DFT results

formula	symmetry	system	theory	remark	result
GaAlAs2 (P-4m2) with Si on 6.25% of the Ga sites (6.8×10²⁰ cm⁻³)	-	ordered alloy, periodic array of neutral dopants, at the undoped r2SCAN lattice, no spin-orbit coupling	TASK on r²SCAN geometries	the same calculation in HSE06 missed its lab check	optical effective mass along c (undoped host with as many electrons in rigid bands) 0.379 m_e; optical effective mass perpendicular to c (undoped host with as many electrons in rigid bands) 0.320 m_e
ZrHfO4	Pc	nearest-neighbor Ga(Hf)–F(O) pair, polar orthorhombic phase, Hf and Zr in alternate (001) planes, charge -1, spin 1/2, on the O site with 2 Hf and 1 Zr at a mean 2.11 Å, about C1 symmetry, nucleus: O with 1 Ga at 1.97 Å, 1 Hf at 2.09 Å and 1 Zr at 2.10 Å, 1.97 Å from the atom with the most spin	HSE06	this charge is never the stable one	net p spin on the atom (in its PAW sphere) 0.058 electrons